Within transition-state theory on PBEsol with r2SCAN+rVV10's prefactor, a single Pd adatom on Cu(110) (remark: the same calculation in r2SCAN+rVV10 missed its lab check on barriers) is found to have a jump rate per path in the next-easiest direction after the easiest at 25 °C of 6e-17 s⁻¹, a jump rate per path in the next-easiest direction after the easiest at 100 °C of 3.5e-11 s⁻¹, a jump rate per path in the next-easiest direction after the easiest at 250 °C of 0.00013 s⁻¹ and a jump rate per path in the next-easiest direction after the easiest at 400 °C of 0.57 s⁻¹.